{"compound": "trigonal ordered ZrSb0.5As0.25P0.25", "space_group": "P-3m1, no. 164", "method": "OFR2", "density of states within about 0.4 eV of the Fermi level [states/eV per atom]": 0.333}
{"compound": "ZrCuGa", "space_group": "Imm2", "system": "neutral Zr vacancy (site 2 of 2), 24-atom cell", "method": "r2SCAN+SOC", "density of states within about 0.4 eV of the Fermi level [states/eV per atom]": 0.614}
{"compound": "perovskite SrHfS3", "space_group": "Pnma", "system": "(100) surface, 10.6 Å film", "method": "r2SCAN+D3(BJ)+SOC", "surface energy [J/m2]": 0.8}
{"compound": "trigonal HfZrTaS6", "space_group": "P312, no. 149", "method": "r2SCAN+rVV10", "density of states within about 0.4 eV of the Fermi level [states/eV per atom]": 0.393}